Compound  Space group  Case  Functional  Remark  Result  experiment
PbSn2SSe2  I4/mmm  neutral Sn vacancy, 30-atom cell, from the pure elements  HSE06 hybrid DFT  doubtful: it includes the strain energy of another functional's geometry  E_form 0.65 eV  -
Ni3Ta2  P4/nmm  vanadium-for-tantalum substitution (10-fold site), site fraction 1/16  r2SCAN meta-GGA  -  DOS near EF (about ±0.4 eV) 0.480 states/eV per atom  -
MnRu5Ga4  P4/mmm  -  r2SCAN+rVV10  doubtful: it includes the strain energy of another functional's geometry  ΔHf -0.32 eV per atom  -
V2Zr3C5  C2/m  nitrogen-for-carbon substitution (next to 3 V and 3 Zr), site fraction 1/15  GGA-PBEsol  -  DOS near EF (about ±0.4 eV) 0.385 states/eV per atom  -
(100) Al2Zn2Mg surface  I4/mmm  9.7 Å thick film  HSE06 hybrid DFT  -  calculated bandgap energy 0.00 eV  -
(001) Ga4AgCa surface  C2/m  15.5 Å thick film  r2SCAN+D3(BJ)-ATM  -  DOS near EF (about ±0.2 eV) 0.386 states/eV per atom  -
8H-SiC  P63mc  Nb substituting for Si (site 2 of 4), 4.17% Nb  HSE06 hybrid DFT  -  calculated max. energy gap near EF 2.373 eV; calculated ε(lowest unoccupied) − ε(highest occupied) 0.000 eV  undoped SiC (8H, P63mc): band gap = 2.86 eV (indirect, exciton gap)
Al8CoRu7  Cmmm  -  BEEF-vdW  -  DOS near EF (about ±0.4 eV) 0.741 states/eV per atom  -
SrInSn4  Immm  (010) surface, 7.0 Å film  GGA-PBEsol  -  calculated bandgap energy 0.00 eV  -
MoSi2-type PdTi2  -  germanium-for-palladium substitution, site fraction 1/9  PET-OMat-S (machine-learned potential)  -  substitution energy 0.16 eV  -
IrAsTe  -  (010) film, about 12 Å thick, with Se for the outermost Te  evGW0@r2SCAN  -  calculated direct band gap 1.419 eV  -
GaCu2Y2  C2/m  neutral yttrium monovacancy, 35-atom supercell, referenced to the pure elements  r2SCAN meta-GGA  -  E_form 1.93 eV  -
WYN3  C2/c  -  SevenNet-l3i5 (machine-learned potential)  -  volume 15.9 Å³/atom  -
AgCu3  P4/mmm  (110) surface, 9.5 Å film  GGA-PBEsol  -  surface energy per unit area 1.50 J/m2  -
Ga5InSb6  P3m1  neutral gallium monovacancy (site 5 of 5), 36-atom supercell, referenced to the pure elements  vdW-DF2  doubtful  E_form 1.69 eV  -
Pb3CuHf5  P63/mcm  -  GGA-PBEsol  -  DOS near EF (about ±0.4 eV) 0.715 states/eV per atom  -
(010) Sn2ZnNiPt2La3 surface  Amm2  6.5 Å thick film  GGA-PBEsol  -  DOS near EF (about ±0.2 eV) 0.739 states/eV per atom  -
YCaS2  -  thin (110)-oriented layer, thickness ≈ 11 Å, indexed as {100} in the underlying cubic cell  r2SCAN meta-GGA  doubtful  E_vac − EF 1.94 eV  -
Co2PtNiAl4  R-3m  neutral Co vacancy, 32-atom cell  r2SCAN meta-GGA  doubtful  DOS near EF (about ±0.4 eV) 0.249 states/eV per atom; degree of spin polarisation around EF 9.55 %; net spin magnetization integrated over the cell 7.732 Bohr magnetons; maximum site-projected spin moment 1.319 Bohr magnetons  -
Ta4Hf3C7  C2/m  neutral tantalum-on-hafnium antisite defect (site 2 of 2), 42-atom supercell, referenced to the pure elements  r2SCAN+SOC  doubtful: it includes the strain energy of another functional's geometry  E_form 0.53 eV  -
Lu2Si2O7  P43212  -  GGA-PBEsol  -  ⟨ε∞⟩ 3.543; isotropically averaged refractive index n(λ → ∞) 1.882; Δn (ne − no) -0.013  Lu2Si2O7 (C2/m): refractive index = 1.74 (Ce-doped)
Ga3RhCa  I4mm  -  GGA-PBEsol  -  DOS near EF (about ±0.4 eV) 0.474 states/eV per atom  -
(101) Ni2Rh4Ti2B surface  I4/mmm  4.4 Å thick film  r2SCAN meta-GGA  -  surface energy per unit area 2.32 J/m2  -
Sn2Au3Sr  C2/m  -  r2SCAN meta-GGA  -  shortest interatomic distance 2.698 Å  -
UAsTe  P4/nmm  -  GGA-PBEsol  -  ΔHf -0.57 eV per atom  -
Ti2RuAu  P4/mmm  (110) surface, 4.3 Å film  HSE12s+SOC  -  E_vac − EF 4.20 eV  -
InPt2Ba5  Fmmm  neutral barium monovacancy (14-fold site), supercell of 32 atoms  rMS-RPBEl  -  DOS near EF (about ±0.4 eV) 0.725 states/eV per atom  -
(0001) Li3As surface  P63/mmc  7.8 Å thick film  TASK  -  conduction band minimum below the vacuum level 0.39 eV  -
Ga4In7Sr3  P-1  cadmium-for-indium substitution (5-fold site), site fraction 1/14  r2SCAN meta-GGA  -  unit cell dimension a 4.627 Å; lattice constant b 9.058 Å; cell length c 9.465 Å; average distance from the dopant site to its 5 nearest neighbors 2.825 Å; atomic volume change ΔΩ/Ω0 -0.602 %  -
PdTa  P4/nmm  cadmium-for-palladium substitution, site fraction 1/16  r2SCAN meta-GGA  -  DOS near EF (about ±0.4 eV) 0.629 states/eV per atom  -
CdSiN2  Pna21  (010) surface, 10.0 Å film  r2SCAN+SOC  -  ionisation energy 5.71 eV  -
Cs3Cl2Br  P-3m1  -  HSE06 hybrid DFT  -  calculated max. energy gap near EF 5.606 eV; calculated ε(lowest unoccupied) − ε(highest occupied) 5.606 eV  -